Formula & Symmetry & Method & Remark & Conduction-band effective mass [m₀] \\
\hline
Mg3HgO4 & Cmmm & r2SCAN & - & 0.26 \\
SnSi5 & I-4m2 & r2SCAN & - & 0.28 \\
SrMgZn2F8 & Cmmm & PBEsol & - & 0.51 \\
ordered Mg0.4Cd0.6S0.8Te0.2 & R3m & r2SCAN & - & 0.20 \\
BeHg2ZnTe4 & Pmm2 & PBEsol & - & 0.05 \\
ordered PbSe0.2Te0.8 & R3m & PBEsol & doubtful: the gap is so narrow that the bands may be inverted & 0.32 \\
La3NOSeS & Cm & r2SCAN+D3(BJ)-ATM & - & 0.94 \\
Ca2TiO4 & Pbam & PBEsol & - & 1.83 \\
SrCaSi & F-43m & HSE06 & - & 0.48 \\
K2Ag2ZrS4 & C222 & r2SCAN & - & 0.43 \\
Na2YAgI6 & R3 & LDA & - & 1.01 \\
LiScI4 & P2/m & optB88-vdW & doubtful & 1.01 \\